| Compound | Space group | Functional | Drude plasma frequency [eV] | √⟨v_F²⟩ [×10⁵ m/s] | ρ0λ product [×10⁻¹⁶ Ω m²] | Minimum plasma energy ħω_p [eV] | Drude plasma energy (maximum over directions) [eV] | ρλ product along the best axis [×10⁻¹⁶ Ω m²] |
|---|---|---|---|---|---|---|---|---|
| CoSb2 | Pnnm | r²SCAN | 3.07 | 5.02 | 26.7 | 2.07 | 4.37 | 13.4 |
| monoclinic Ag₂Au₅Zn₃ | C2/c | r²SCAN | 6.10 | 9.69 | 13.7 | 5.79 | 6.50 | 12.3 |
| Zr2CuSi2 | C2/m | r²SCAN | 3.17 | 3.80 | 20.2 | 2.78 | 3.66 | 16.2 |
| LiAgRhCl6 | P-31c | r²SCAN | 0.98 | 1.42 | 80.9 | 0.84 | 1.20 | 54.0 |
| tetragonal La₂ScPt₄Ga₃ | P-4m2 | r²SCAN | 3.36 | 3.64 | 17.4 | 2.15 | 3.83 | 13.2 |
| trigonal HfRu₃Ga₂ | P-3m1 | r²SCAN | 4.34 | 4.15 | 12.2 | 3.78 | 4.60 | 11.2 |
| Ba6Sr7 | R-3m | r²SCAN | 0.88 | 1.57 | 105 | 0.76 | 0.94 | 95.6 |
| Zr10GeSb6 | P-31m | r²SCAN | 2.25 | 2.63 | 29.9 | 1.95 | 2.75 | 21.8 |
| tetragonal Zr₃Co₂Rh | P4/mmm | r²SCAN | 4.20 | 4.31 | 12.8 | 3.15 | 4.64 | 10.7 |
| orthorhombic Ba₂Ag₃Au | Fmmm | r²SCAN | 3.87 | 7.28 | 24.7 | 3.19 | 4.23 | 21.1 |
| orthorhombic TaPtSe₅ | Cmcm | r²SCAN+rVV10 | 2.84 | 6.03 | 39.1 | 0.54 | 3.96 | 21.4 |
| tetragonal Sc₂MoRh₅B₂ | P4/mbm | r²SCAN | 3.62 | 3.31 | 13.3 | 2.08 | 5.54 | 6.11 |